CaCo2Si2 in I4/mmm, No. 139
functional: r²SCAN
remark: not checked against measurements
ballistic conductance per area (across the (001) plane): 0.542 ×10¹⁵ S/m²
ballistic conductance per area (across the (100) plane): 0.424 ×10¹⁵ S/m²
ballistic conductance per area (across the (110) plane): 0.415 ×10¹⁵ S/m²
ballistic conductance per area (across the (101) plane): 0.448 ×10¹⁵ S/m²
ballistic conductance per area (across the (111) plane): 0.424 ×10¹⁵ S/m²
ballistic conductance per area (mean over all planes): 0.461 ×10¹⁵ S/m²

Pt3Ge2 in Cmcm, No. 63, r2SCAN structure, axes a < c < b
functional: LAK
ballistic conductance per area (across the (111) plane): 0.677 ×10¹⁵ S/m²